Computed values

GGA-PBEsol gives Ge substituting for Ga (GeGa) in Co1 Fe1 Ga1 Hf1 (space group F4̄3m, no. 216) (site fraction 1/8) a density of states within about 0.4 eV of the Fermi level of 0.547 states/eV per atom.
r2SCAN+SOC predicts that a (110)-oriented surface of Bi1 Sn4 Te5 (space group I4/m, no. 87) (film thickness 21.1 Å) has a computed band gap of 0.00 eV.
SevenNet-0 (machine-learned potential) gives a neutral Al-on-Fe antisite (AlFe) (site 2 of 4) in Al1 Fe8 Ti3 (space group P3m1, no. 156) (36 atoms per supercell, pure elements as reference) a formation energy of -0.20 eV.
GGA-PBEsol predicts that a (110)-oriented surface of Ca1 Co1 H6 Li1 (space group F4̄3m, no. 216) (film thickness 4.7 Å) has a computed band gap of 2.28 eV.
r²SCAN gives TaTe₄ (tantalum tetratelluride) (space group P4/mcc, no. 124) a formation energy of -0.28 eV per atom.
HSE gives a neutral P-on-In antisite (PIn) (next to 4 As) in As5 Ga5 In2 P2 (space group Imm2, no. 44) (28 atoms per supercell, pure elements as reference) (remark: doubtful: it includes the strain energy of another functional's geometry) a formation energy of 2.40 eV.
WC predicts that the neutral La self-interstitial (Laᵢ) in Au1 In1 La3 Mg2 Pt2 (space group Amm2, no. 38) (36 atoms per supercell) has a density of states within about 0.4 eV of the Fermi level of 0.659 states/eV per atom.
r²SCAN predicts that Cu8 Mg3 Y1 (space group Cm, no. 8) has a lattice constant a of 8.629 Å, a lattice constant b of 4.982 Å and a lattice constant c of 8.701 Å.
r²SCAN predicts that Au1 Pd8 Sn2 (space group P1̄, no. 2) has a lattice constant a of 4.110 Å, a lattice constant b of 6.487 Å and a lattice constant c of 7.358 Å.
r²SCAN predicts that Co substituting for Pt (CoPt) in Ge1 In1 Pd4 Pt1 (space group P4/mmm, no. 123) (site fraction 1/4) has a net spin moment of the cell of 2.059 μB and a largest spin moment on one atom of 2.032 μB.
OFR2 predicts that Ti substituting for In (TiIn) (site 1 of 2) in super-Cmcm indium antimonide (site fraction 1/12) has a density of states within about 0.4 eV of the Fermi level of 0.448 states/eV per atom.
r2SCAN+D3(BJ) predicts that a neutral vacant Sb site (VSb) (site 1 of 2) in Sb2 Se5 Sn1 (space group P1, no. 1) (32 atoms per supercell, pure elements as reference) has a formation energy of 1.54 eV.
GGA-PBEsol gives a neutral Al vacancy (site 1 of 2) in Nb12Al3Sn (space group Pmmm) (32-atom cell, from the pure elements) a formation energy of 4.01 eV.
r²SCAN gives a neutral Zn vacancy (3-fold site) in Sr3Pt4Zn4 (space group Immm) (33-atom cell) a density of states within about 0.4 eV of the Fermi level of 0.322 states/eV per atom.
HSE predicts that a (112̄0)-oriented surface of Pb1 Se2 Sn1 (space group R3̄m, no. 166) (film thickness 8.5 Å) has a computed band gap of 1.24 eV.
HISS predicts that Hf substituting for Ti (HfTi) in Ti₂AlC MAX phase (space group P6₃/mmc, no. 194) (site fraction 1/16) has a density of states within about 0.4 eV of the Fermi level of 0.257 states/eV per atom.
GGA-PBEsol predicts that a (112̄0)-oriented surface of C1 N2 O2 Sm2 (space group P3̄m1, no. 164) (film thickness 9.5 Å) (remark: doubtful) has a surface energy of 0.85 J/m².
HSE predicts that a (010)-oriented surface of Bi1 Mg5 Rh6 (space group Cmmm, no. 65) (film thickness 13.2 Å) (remark: doubtful: it includes the strain energy of another functional's geometry) has a surface energy of 1.76 J/m².
rVV10 gives a 2D sheet of ZnTe (zinc telluride) (space group R3̄m, no. 166) (2 ML) an ionization energy of 5.18 eV. Experiment gives ZnTe (phase not stated) an ionisation energy of 5.76 eV (photothreshold).
PBEsol+DMFT gives Fe1 Ga1 Mn1 Ni1 (space group F4̄3m, no. 216) a largest lasting moment of a d shell in the paramagnet of 3.075 μB and a largest instantaneous moment of a d shell of 3.340 μB.
optPBE-vdW gives Br substituting for O (Br_O) (site 2 of 4) in alpha-copper(II) orthovanadate (space group P1̄, no. 2) (site fraction 1/16) (remark: doubtful: it includes the strain energy of another functional's geometry) a substitution energy of 1.43 eV.
B1WC predicts that Al substituting for Hg (AlHg) in Ag2 Hg1 Se2 Si1 Te2 (space group C2, no. 5) (site fraction 1/4) (remark: doubtful) has a net spin moment of the cell of 0.500 μB and a largest spin moment on one atom of 0.046 μB.
r²SCAN gives a neutral Pt-on-Ag antisite (next to 4 Ag and 8 Pt) in Pt5Ag3 (space group Cmmm) (32-atom cell) a density of states within about 0.4 eV of the Fermi level of 0.786 states/eV per atom.
DD-r2SCANH gives Fe substituting for B (FeB) in cubic boron arsenide (site fraction 1/27) a computed widest gap near the Fermi level of 0.375 eV, a computed gap between filled and empty levels of 0.000 eV, a net spin moment of the cell of 1 μB and a largest spin moment on one atom of 1.659 μB. When undoped BAs (zincblende, F-43m) is measured, the band gap is 1.82 eV.
GGA-PBEsol predicts that the (100) surface of La2Cr2CSi2 (space group I4/mmm) (6.0 Å film) has a surface energy of 1.54 J/m².
HSE06+D3(BJ) predicts that Mg1 O8 Sn7 (space group Amm2, no. 38) has a computed smallest direct gap of 2.455 eV and a hole mass (harmonic mean over directions) of 2.881 m_e.
GGA-PBEsol predicts that a (100)-oriented slab of La1 Rh1 Sb2 (around 13 Å in thickness, indices relative to the ordered structure's axes, outermost La exchanged for Sm) has a magnetic moment of 0.49 μB per atom.
HSE predicts that a (100)-oriented surface of Ag2 Ca3 (space group P4/mbm, no. 127) (film thickness 8.0 Å) has a work function of 2.88 eV.
HSE predicts that Ag substituting for Zn (AgZn) in K4 Sb2 Zn1 (space group R3̄m, no. 166) (site fraction 1/4) has a net spin moment of the cell of 1 μB and a largest spin moment on one atom of 0.229 μB.
r2SCAN+rVV10 gives RhAl3 (space group P63/mmc) (remark: doubtful: it includes the strain energy of another functional's geometry) a formation energy of -0.69 eV per atom.
GGA-PBEsol predicts that Pt substituting for Ta (PtTa) in cubic potassium tantalate (site fraction 1/7) has a substitution energy of 9.72 eV.
r2SCAN+rVV10 gives a neutral vacant N site (VN) (site 2 of 3) in ordered Zr₀.₁₂₅Ti₀.₈₇₅N (space group Cmmm, no. 65) (32 atoms per supercell, pure elements as reference) a formation energy of 3.29 eV.